| crystal | space group | functional | result | experiment |
|---|---|---|---|---|
| orthorhombic AlNi4B4 | No. 71 | PBEsol, Reuss's bound at 300 K | PBEsol-calculated K_Reuss at 300 K 218.5 GPa | - |
| Ce3BC3 | P4/mmm | DFT (r2SCAN) | D_calc 6.99 g/cc; ΔE vs. competing phases 17 meV atom⁻¹; atomization energy per atom 6.29 eV/atom; DOS at the Fermi level 0.64 per eV per atom | - |
| scheelite-type sodium metaperiodate | No. 88 | DFT (r2SCAN) | static dielectric constant κ 8 | static permittivity 6.3 (scheelite structure, polycrystal, 298 K) |
| ZnP4O11 | P21/c | r2SCAN, of the electrons alone, at long wavelengths | refractive index 1.574; birefringence magnitude 0.032 | - |
| CaCl2-type CaBr2 | Pnnm | DFT (r2SCAN) | electronic contribution to the dielectric constant 3.02; lowest optical phonon frequency 35 cm⁻¹; maximum phonon frequency ω_max 257 cm⁻¹ | - |
| orthorhombic NiLuSi2 | No. 63 | DFT (r2SCAN) | heat of formation -0.8 eV/atom | - |
| Cs3AsO4 | Imm2 | PBE0 | heat of formation -1.7 eV/atom | Cs3AsO4 (phase not stated): formation enthalpy -1668.5 kJ/mol, or -2.1616 eV/atom (298.15 K) |
| hexagonal PbPa2C | No. 194 | DFT (PBEsol) | room-temperature resistivity 20 μΩ·cm | - |
| monoclinic Li3N3Cl2 | No. 12 | DFT (r2SCAN) | frequency of the highest optical mode at q = 0 neglecting LO–TO splitting 2226 cm⁻¹ | - |
| Sr2SnO4 | Cmce | DFT (r2SCAN) | hole effective mass in the heaviest direction 8.24 m_0; separation ΔE between the top valence band and the next lower band at the hole band edge 0.21 eV; closest approach in energy of the next band to the lowest conduction band in the vicinity of the CBM 2.08 eV; minimum VB1–VB2 splitting over states near the VBM 0.00 eV; energy separation between the CBM and the opposite-spin conduction band edge 0.00 eV; magnitude of the exchange splitting of the valence band edge 0.00 eV | - |
| hexagonal AcLaBr6 | No. 174 | DD-r2SCANH with spin-orbit coupling | bandgap difference (lowest direct − fundamental, DD-r2SCANH) 0.00 eV | - |
| CaMgSi | P4/nmm | DFT (r2SCAN) | ε_∞ (r2SCAN) 15.60 | - |